Ga3Al5Ge6SiAs9 in #8 / r2SCAN meta-GGA / magnetic moment: 0.0 μB per atom
K22Ga6Te7 in #225 / r2SCAN meta-GGA (remark: the magnetic order is undecided) / magnetic moment: 0.1 μB per atom
Sn3GeW4O16 in #146 / r2SCANh / magnetic moment: 0.0 μB per atom
La2NiGeO6 in P21/c / r2SCAN+U / magnetic moment: 0.0 μB per atom
LaYO3 in #12 / DFT (PBEsol) / magnetic moment: 0.0 μB per atom
NaLi2NbSi4O12 in C2 / r2SCAN meta-GGA / magnetic moment: 0.0 μB per atom
pilsenite (Bi4Te3) in R-3m / r2SCAN+rVV10 / magnetic moment: 0.0 μB per atom
Ag2ZnF4 in #55 / DFT (PBEsol) / magnetic moment: 0.0 μB per atom
Zn2AlSbN4 in Pc / r2SCAN+rVV10 / magnetic moment: 0.0 μB per atom
TlNb3O8 in #63 / r2SCAN meta-GGA / magnetic moment: 0.0 μB per atom
InAlBi2 in #122 / r2SCAN+rVV10 / magnetic moment: 0.0 μB per atom
Sc2HfN3 in #139 / r2SCAN meta-GGA / magnetic moment: 0.0 μB per atom
RhTe2 in Pnma / r2SCAN+rVV10 / magnetic moment: 0.0 μB per atom
Sr11Ge4N6 in #125 / r2SCAN meta-GGA / magnetic moment: 0.0 μB per atom
Rb2GdScO4 in #60 / r2SCAN+rVV10 / magnetic moment: 0.0 μB per atom
CoPd2 in #194 / r2SCAN meta-GGA / magnetic moment: 0.9 μB per atom